Calculated properties

Sr3HfV2O9 (space group No. 5) | r2SCAN+U and HSE06 | elastic constant (C46): 8.2 GPa
CaBi2RuO6 (space group No. 5) | r2SCAN and HSE06 | elastic constant (C11): 181 GPa | elastic constant (C12): 28.2 GPa | elastic constant (C13): 36.2 GPa | elastic constant (C22): 78.5 GPa | elastic constant (C23): 33.8 GPa | elastic constant (C33): 110 GPa
CaLaCrMoO6 (space group No. 7) | r2SCAN+U and HSE06 | elastic constant (C46): -2.1 GPa
NdP3O9 (space group No. 20) | DFT-r2SCAN | elastic constant (C11): 178 GPa | elastic constant (C12): 72.1 GPa | elastic constant (C13): 30.4 GPa | elastic constant (C22): 163 GPa | elastic constant (C23): 13.9 GPa | elastic constant (C33): 135 GPa
LaBi3Ti3O12 (space group Pc) | DFT-r2SCAN | elastic constant (C11): 132 GPa | elastic constant (C12): 67.8 GPa | elastic constant (C13): 53.9 GPa | elastic constant (C22): 214 GPa | elastic constant (C23): 25.7 GPa | elastic constant (C33): 189 GPa
BPS4 (space group No. 23) | r2SCAN+rVV10 and r2SCAN | elastic constant (C11): 178 GPa | elastic constant (C12): -1.7 GPa | elastic constant (C13): 6.0 GPa | elastic constant (C22): 15.5 GPa | elastic constant (C23): 11.7 GPa | elastic constant (C33): 15.0 GPa
BiMgO3 (space group R3) | DFT-r2SCAN | elastic constant (C11): 218 GPa | elastic constant (C12): 104 GPa | elastic constant (C13): 71.5 GPa | elastic constant (C33): 187 GPa | elastic constant (C44): 59.5 GPa | elastic constant (C14): 5.2 GPa
YInTeO6 (space group No. 149) | DFT-r2SCAN | elastic constant (C11): 278 GPa | elastic constant (C12): 137 GPa | elastic constant (C13): 99.2 GPa | elastic constant (C33): 172 GPa | elastic constant (C44): 78.4 GPa | elastic constant (C15): -14.1 GPa
ZnCr2O7 (space group No. 4) | DFT-r2SCAN | elastic constant (C11): 66.1 GPa | elastic constant (C12): 1.2 GPa | elastic constant (C13): 20.1 GPa | elastic constant (C22): 13.0 GPa | elastic constant (C23): 5.8 GPa | elastic constant (C33): 35.0 GPa
Cr2ZrO8 (space group No. 31) | DFT-r2SCAN | elastic constant (C11): 102 GPa | elastic constant (C12): 19.2 GPa | elastic constant (C13): 28.9 GPa | elastic constant (C22): 22.0 GPa | elastic constant (C23): 28.7 GPa | elastic constant (C33): 55.4 GPa
Ag3AuS2 (space group No. 155) | DFT-r2SCAN | elastic constant (C11): 66.6 GPa | elastic constant (C12): 52.0 GPa | elastic constant (C13): 34.9 GPa | elastic constant (C33): 58.8 GPa | elastic constant (C44): 1.6 GPa | elastic constant (C14): -1.4 GPa
SrTi2O5 (space group No. 5) | DFT-r2SCAN | elastic constant (C11): 224 GPa | elastic constant (C12): 94.7 GPa | elastic constant (C13): 102 GPa | elastic constant (C22): 271 GPa | elastic constant (C23): 112 GPa | elastic constant (C33): 154 GPa